DFT results

Q: What does r2SCAN give for MnAlCm3S7 in P63?
A: The Al quadrupolar coupling magnitude is 0.842 MHz and the highest ν_NQR(Al) is 0.253 MHz.

Q: What does r2SCAN+rVV10 give for Pb2SeS in R-3m?
A: The E above hull is 4 meV per atom, the energy of cohesion is 3.66 eV atom⁻¹, the density is 7.91 g/cc and the formation energy per atom including spin-orbit coupling is -0.552 eV atom⁻¹.

Q: What does r2SCAN+rVV10 give for C15H17Cl2NO2 in P-1?
A: The formation energy is -0.19 eV atom⁻¹.

Task: estimate the r2SCAN+rVV10 result for K4La3YTe8 in R-3m.
Answer: principal EFG component Vzz at the La site 1.95 ×10²¹ V/m², ηQ(La) 0.22, La quadrupolar coupling magnitude 9.71 MHz, highest ν_NQR(La) 2.07 MHz, principal EFG component Vzz at the Y site 0.182 ×10²¹ V/m² and ηQ(Y) 0.00